Task: estimate the r2SCAN+rVV10 result for Y6BiTe5 (C2/m).
Answer: volume per atom 29 Å^3/atom

Q: What does r2SCAN+U give for bilayer Ruddlesden–Popper La327 (Cmcm, orthorhombic)?
A: The imaginary dielectric function ε_2 (interband only) at 3 eV is 0.68 and the imaginary dielectric function ε_2 (interband only) at 5 eV is 1.7.

Task: estimate the HSE06 hybrid DFT result for CH8AsN3O4 (P2_1/c, monoclinic).
Answer: calculated energy band gap 5.7 eV

Task: estimate the r2SCAN meta-GGA result for MgRhZn2 (I4/mmm) (remark: metallic, and in good metals electrons carry most of the heat).
Answer: bulk/shear modulus ratio 2.64, longitudinal wave velocity 4.93 km s⁻¹, sound velocity v_T (shear mode) 2.48 km s⁻¹, average speed of sound 2.78 km s⁻¹, Θ_D 341 K and glass limit of κ_lat 0.94 W/m·K

Task: estimate the r2SCAN+rVV10 result for MgBr2·9H2O (C2/c, monoclinic).
Answer: E_hull 0.0 meV per atom, cohesive energy per atom 3.59 eV atom⁻¹ and volumetric mass density 1.97 g/cc

Task: estimate the r2SCAN meta-GGA result for FeNi9Al2 (P4/mmm, tetragonal).
Answer: σ_abs/V for a small spherical nanoparticle in water at λ = 400–700 nm 14 μm²/μm³ and σ_abs/V for a small spherical nanoparticle in water at λ = 700–1350 nm 3.1 μm²/μm³

Q: What does r2SCAN meta-GGA give for Sc5Sn3As (P6_3/mcm, hexagonal)?
A: The intraband plasma frequency is 1.46 eV, the root-mean-square Fermi velocity is 2.34 ×10⁵ m/s, the ρλ is 58.2 ×10⁻¹⁶ Ω m², the smallest intraband plasma frequency is 1.46 eV, the maximum plasma energy ħω_p is 1.47 eV and the electrical resistivity times electron mean free path (ρ·λ) for transport along the best axis is 51.1 ×10⁻¹⁶ Ω m².

Task: estimate the r2SCAN meta-GGA result for EuGeF6 (Fm-3m, cubic).
Answer: μ_0M 0.54 T